When a carbon-for-boron substitution (next to 4 Ru) in tetragonal Ca₂Ru₃CoB₄ in No. 115 (1 out of 16) is calculated with BEEF-vdW, the near-Fermi-level density of states (DOS, window half-width ≈ 0.4 eV) is 0.449 states/eV per atom.

When monoclinic CoRhNi₆Cu₆ in No. 6 is calculated with DFT-PBEsol, the mass density is 9.553 g/cm3, the average distance from each atom to its closest neighbor is 2.469 Å, the cell parameter a is 4.322 Å, the unit-cell parameter b is 2.513 Å, the cell parameter along the c axis is 14.41 Å and the angle β between the conventional lattice vectors a and c is 96.05 degrees.

We ran SCAN on Hf substituting for Ta in TaNbMoP3 in P3m1 (1 in 4) (remark: doubtful: it includes the strain energy of another functional's geometry) and found that its substitution energy E_sub is -0.6 eV.

When an atomically thin sheet of rhombohedral NpO₂F₂ in No. 166 (2L) is calculated with r²SCAN+D3(BJ), the cleavage energy Ecl is 1.1 J/m^2.

When the (100) surface plane of tetragonal Hf₂Zn in No. 139 (8.0 Å thick layer) is calculated with r²SCAN+SOC (remark: doubtful: it includes the strain energy of another functional's geometry), the surface energy per unit area is 2.1 J/m^2.

When a neutral interstitial lithium atom in trigonal ordered Sn₀.₈Ge₀.₂Se₂ in No. 164 (45-atom supercell) is calculated with r²SCAN+D3(BJ), the maximum change in position of a host atom is 0.177 Å.

We ran DFT-HSE06 on In substituting for Ti in Ti2GaN in P63/mmc (2.78% In) and found that its near-Fermi-level density of states (DOS, window half-width ≈ 0.4 eV) is 0.310 states/eV per atom.

When the (112̄0) surface plane of trigonal SrMgCu₂Ga₂ in No. 164 (4.3 Å thick layer) is calculated with DFT-PBEsol, the near-Fermi-level density of states (DOS, window half-width ≈ 0.2 eV) is 0.375 states/eV per atom.